First-principles data

ordered ZrSSe0.5Te0.5 in P3m1, #156
functional: TM
N(E) within ~0.2 eV of E_F: 0.214 states/eV per atom

Cu2VS4 in P-42m, #111, +0.8% (001) biaxial strain
functional: mBEEF
N(E) within ~0.2 eV of E_F: 0.801 states/eV per atom

WZrSiGe in Pmm2
functional: vdW-DF-cx
N(E) within ~0.2 eV of E_F: 0.435 states/eV per atom

C49 HfSi2 in Cmcm
functional: HSE06
N(E) within ~0.2 eV of E_F: 0.241 states/eV per atom

ScPdCu in I4mm, #107
functional: LDA
N(E) within ~0.2 eV of E_F: 0.616 states/eV per atom
average Fermi velocity: 3.971 10⁵ m/s

Ti2PtAg in P4/mmm, #123
functional: HISS
N(E) within ~0.2 eV of E_F: 0.843 states/eV per atom
average Fermi velocity: 4.687 10⁵ m/s

Sr3Ga2SnGe in Imm2, #44
functional: PBEsol
N(E) within ~0.2 eV of E_F: 0.305 states/eV per atom
G_VRH: 29.80 GPa
VRH Young's modulus: 72.22 GPa
Poisson's ratio (Voigt–Reuss–Hill average): 0.212
isotropic aggregate V_P: 4.050 km/s
speed of sound (shear waves, polycrystal): 2.449 km/s

Ge3Si2C in P3m1, +1.6% biaxial strain in the (11-20) plane
functional: SG4
N(E) within ~0.2 eV of E_F: 0.112 states/eV per atom
total energy per atom referenced to zero strain: 5.686 meV atom⁻¹
avg. in-plane stress (+ = tension): 3.166 GPa

Mo2CuB2 in Immm
functional: LDA
N(E) within ~0.2 eV of E_F: 0.385 states/eV per atom

YAlWSe6 in P312, #149
functional: PBEsol
N(E) within ~0.2 eV of E_F: 0.237 states/eV per atom

Ru2Al in P-3m1, #164
functional: LDA
remark: not the ground state
N(E) within ~0.2 eV of E_F: 0.856 states/eV per atom
electron spin polarization in an energy window around E_F: 0.67 %
largest on-site spin moment: 1.104 μ_B

TaIrCu2 in I4/mmm, #139
functional: WC
N(E) within ~0.2 eV of E_F: 0.505 states/eV per atom
average Fermi velocity: 4.558 10⁵ m/s

TiZrIn in P6_3/mmc, #194
functional: PBEsol
N(E) within ~0.2 eV of E_F: 1.145 states/eV per atom
G_VRH: 52.68 GPa
VRH Young's modulus: 136.5 GPa
elastic modulus C11: 186.3 GPa
elastic modulus C12: 99.69 GPa
elastic modulus C13: 62.37 GPa

WRu2Ag in Cmcm, on the lattice of WRu2Ir
functional: optB88-vdW
N(E) within ~0.2 eV of E_F: 0.939 states/eV per atom

YMn2GeSi in I4mm, #107
functional: AM05
N(E) within ~0.2 eV of E_F: 0.575 states/eV per atom
electron spin polarization in an energy window around E_F: -16.95 %
largest on-site spin moment: 1.827 μ_B

HfZr2N2 in Immm, #71
functional: PBEsol
N(E) within ~0.2 eV of E_F: 0.473 states/eV per atom
G_VRH: 108.4 GPa
VRH Young's modulus: 275.8 GPa
direction-averaged ω_p: 4.154 eV
bulk resistivity × MFP, directional mean: 14.45 10⁻¹⁶ Ω m²
Poisson's ratio (Voigt–Reuss–Hill average): 0.272

ZrSiC2 in Pmn2_1, #31
functional: LDA
N(E) within ~0.2 eV of E_F: 0.197 states/eV per atom

HfZr2B6 in P6/mmm, #191
functional: MS2
N(E) within ~0.2 eV of E_F: 0.095 states/eV per atom

HfTi2Cr in Immm
functional: r2SCAN
N(E) within ~0.2 eV of E_F: 1.069 states/eV per atom
average Fermi velocity: 2.788 10⁵ m/s

Y3PtAl3Sn2 in P-62m, #189
functional: r2SCAN
N(E) within ~0.2 eV of E_F: 0.461 states/eV per atom

CaPtGe in P6_3/mmc, #194
functional: PBEsol
N(E) within ~0.2 eV of E_F: 0.492 states/eV per atom
direction-averaged ω_p: 5.566 eV
intraband plasma frequency ω_p (E ∥ ab): 5.756 eV
Drude plasma frequency for light polarized along c: 5.164 eV
bulk resistivity × MFP, directional mean: 11.89 10⁻¹⁶ Ω m²
ρλ figure of merit for basal-plane transport: 11.70 10⁻¹⁶ Ω m²

Ti2Cr in Cmcm, #63, -1.5% (001) biaxial strain
functional: LDA
N(E) within ~0.2 eV of E_F: 1.322 states/eV per atom

Cr2Mn3Al in P4/mmm, +1.5% biaxial strain in the (001) plane
functional: LDA
N(E) within ~0.2 eV of E_F: 0.736 states/eV per atom
total energy per atom referenced to zero strain: 7.878 meV atom⁻¹
avg. in-plane stress (+ = tension): 7.868 GPa

VPdNi2Ge2 in P4mm, at 5 GPa
functional: r2SCAN
N(E) within ~0.2 eV of E_F: 0.833 states/eV per atom